Calculated properties

- Nb2Si3C5 (I-4m2), -2.4% biaxial strain in the (001) plane: GGA-PBEsol average volume per atom 11.4 Å3/atom
- Sr2FeMoO6 (#225): r2SCAN+rVV10 (remark: doubtful: it includes the strain energy of another functional's geometry) ΔEf -2.69 eV atom⁻¹
- Ir4Hg3Si (#139): r2SCAN meta-GGA density ρ 18.07 g/cm³, mean NN distance 2.704 Å, lattice constant a 4.272 Å, lattice constant c 14.09 Å, average distance from the Hg site to the atoms in its nearest-neighbour shell 2.941 Å
- Ti5ZnPb2 (I4/mmm): optB88-vdW mean density of states in a window of roughly ±0.2 eV centred on EF 1.213 states/eV per atom
- Mg2MnPN4 (Fmm2): MACE-MPA-0 (machine-learned potential) Debye temperature from elastic wave velocities 679.5 K
- NbAu2 (#191), +1% (0001) biaxial strain: PBEsol+DMFT maximum long-time d-shell magnetic moment in the paramagnetic phase 0.100 Bohr magnetons, max. d-shell μ_inst 1.774 Bohr magnetons, ratio of the quasiparticle effective mass to the band mass 1.122
- layered LiCrO2 (#166), uniaxial strain ∥ [0001]: +0.8%: r2SCAN meta-GGA (remark: not the ground state) effective mass of electrons 1.18 m_0
- Ba2Pd2TeSeO12 (C2): r2SCAN+rVV10 calculated E_gap 1.97 eV
- BiFeO3 (#99), uniaxial strain ∥ [110]: +1.2%: B3PW91 (remark: doubtful: the step to a band edge, which was taken from another method's bands, may not hold here) calculated E_gap 3.46 eV
- hexagonal CdSe, +2.4% [1-100] uniaxial strain, lateral dimensions fixed: optB88-vdW direction-averaged hole mass mh (harmonic mean) 0.138 m_0, E_strain 3.301 meV per atom, uniaxial stress (tension positive) 1.485 GPa [experiment: unstrained CdSe (P63mc): hole mass 0.6 m_e (density-of-states)]
- In4AlN5 (#8), -0.5% (001) biaxial strain: PET-OMat-S+D3(BJ) (machine-learned potential) average volume per atom 14.4 Å3/atom
- LiTaF6 (#132): PET-MAD-S 1.6 (machine-learned potential) elastic modulus C44 8.67 GPa, Poisson's ratio (Hill) 0.354, longitudinal wave velocity of the polycrystalline aggregate 3.148 km s⁻¹, S-wave velocity of the polycrystalline material 1.498 km s⁻¹, Debye temperature from elastic wave velocities 219.0 K
- SrLa2Pd9 (#166), P = 4 GPa: BEEF-vdW mean density of states in a window of roughly ±0.4 eV centred on EF 0.524 states/eV per atom
- Cs2NaZnF6 (Fm-3m): PET-MAD-S 1.6 (machine-learned potential) Hill-averaged shear modulus GH 18.31 GPa, modulus of elasticity (Hill average) 47.52 GPa, Poisson's ratio (Hill) 0.297, longitudinal wave velocity of the polycrystalline aggregate 3.656 km s⁻¹, S-wave velocity of the polycrystalline material 1.963 km s⁻¹, Debye temperature from elastic wave velocities 257.1 K
- Mg2InN (R-3m): DFT-LDA Debye temperature from elastic wave velocities 376.6 K
- BaSrCd4O6 (C2/m), on the lattice of BaSrCa4O6: evGW0@PBEsol calculated direct band gap 1.703 eV